Calculated properties

1. hexagonal HoCuAl (space group No. 189), (10-10) surface plane, Ho-terminated, with Cu beneath: r²SCAN surface energy 1.59 J/m2
2. rhombohedral Ba6In5N (space group No. 167), (10-11) surface plane, terminated by a half layer of N, with In beneath: r²SCAN surface energy 0.59 J/m2
3. monoclinic Sr3IrO6 (space group No. 14), (10-1) surface plane, O-terminated, with O and O beneath: r²SCAN surface energy 1.20 J/m2
4. monoclinic Sn5Se4 (space group No. 14), (001) surface plane, Sn-terminated, with Se beneath: r2SCAN+rVV10 surface energy 0.49 J/m2
5. triclinic Mn3Fe4V6O24 (space group No. 2), (010) surface plane, terminated by O (out of FeO3), with FeO2 (out of FeO3) and V beneath: r2SCAN+U surface energy 0.62 J/m2
6. orthorhombic Ba2ZnSb2 (space group No. 72), (130) surface plane, Ba-terminated, with Sb and BaSb beneath: r2SCAN+rVV10 surface energy 0.57 J/m2
7. Te2SeO7 (space group Pmn21), (100) surface, ending in O (out of TeO) over Te (out of TeO), O, SeO3, O, TeO, TeO and O: r2SCAN+rVV10 surface energy 0.70 J/m2
8. orthorhombic CuPtPSe2 (space group No. 36), (100) surface plane, CuPtPSe2-terminated, with CuPtPSe2 beneath: r²SCAN surface energy 0.88 J/m2
9. BiScRuO6 (space group P-31c), (0001) surface, ending in half a plane of Bi over 3 O: r²SCAN surface energy 0.51 J/m2
10. triclinic Sr2Sn(Se4)(OH)6·6H2O (space group No. 2), (010) surface plane, H-terminated, with a half layer of O and H beneath: r2SCAN+rVV10 surface energy 0.32 J/m2
11. hexagonal Rb3Nb2Br9 (space group No. 194), (10-11) surface plane, Br-terminated, with Rb beneath: r2SCAN+rVV10 surface energy 0.22 J/m2
12. 6H-perovskite Ba3BiRu2O9, (130) surface plane, terminated by a half layer of O, with Ba3BiRu2O3 beneath: r²SCAN surface energy 0.83 J/m2
13. triclinic C18H28Cl4N4O10S2Zn (space group No. 2), (010) surface plane, terminated by 2 H (out of 3 H), with H (out of 3 H) and H beneath: r2SCAN+rVV10 surface energy 0.13 J/m2
14. orthorhombic tantalum(V) oxide (space group No. 55), (110) surface plane, O-terminated, with O and Ta beneath: r²SCAN surface energy 0.65 J/m2
15. rhombohedral ZrNb3C4 (space group No. 166), (01-12) surface plane, terminated by a half layer of ZrNb, with 2 C beneath: r²SCAN surface energy 2.77 J/m2
16. hexagonal BaGaGe (space group No. 194), (0001) surface plane, terminated by a half layer of Ba, with Ge beneath: r²SCAN surface energy 0.91 J/m2